Computed values

* single Ta atom adsorbed on the pristine β-Si₃N₄(0001) surface, without surface reaction: PBEsol (remark: the same calculation in r2SCAN+rVV10 missed its lab check; the intact adatom is only metastable; the surface is metastable, as it has a lower form) energy gain on adsorption of an isolated atom, E(slab) + E(free atom) − E(adatom/slab) 8.95 eV
* Sn/1T-PtSe₂ monolayer (single adatom), without surface reaction: r2SCAN+rVV10 (remark: this method missed its lab check) energy gain on adsorption of an isolated atom, E(slab) + E(free atom) − E(adatom/slab) 1.63 eV
* single Ru adatom on Si(100)-(2×1), with one OH and one H on each dimer, and every OH on the same side of the row, including reactions with the surface: r2SCAN+rVV10 (remark: this method missed its lab check; may include a change of the surface itself; an atom lies within the surface; it reacts with the surface, and a lower structure may well be missing) energy gain on adsorption of an isolated atom, E(slab) + E(free atom) − E(adatom/slab) 5.76 eV
* isolated Nb adatom on single-layer WS₂, without surface reaction: r2SCAN+rVV10 (remark: this method missed its lab check; the intact adatom is only metastable) energy gain on adsorption of an isolated atom, E(slab) + E(free atom) − E(adatom/slab) 2.05 eV
* a single Pd adatom on bare RuAl(110), unreacted with the surface: PBEsol (remark: the same calculation in r2SCAN+rVV10 missed its lab check) energy gain on adsorption of an isolated atom, E(slab) + E(free atom) − E(adatom/slab) 4.29 eV
* isolated Zn adatom on O-covered Mo(110) (0.5 ML O in threefold hollows, 2×1 structure), without surface reaction: PBEsol (remark: the same calculation in r2SCAN+rVV10 missed its lab check) energy gain on adsorption of an isolated atom, E(slab) + E(free atom) − E(adatom/slab) 1.04 eV
* lone In ad-atom directly on TaC(100), with no layer in between, without surface reaction: RPBE (remark: the same calculation in r2SCAN+rVV10 missed its lab check) energy gain on adsorption of an isolated atom, E(slab) + E(free atom) − E(adatom/slab) 1.70 eV
* a single Sb adatom on Ag(111), unreacted with the surface: RPBE (remark: the same calculation in r2SCAN+rVV10 missed its lab check) energy gain on adsorption of an isolated atom, E(slab) + E(free atom) − E(adatom/slab) 2.04 eV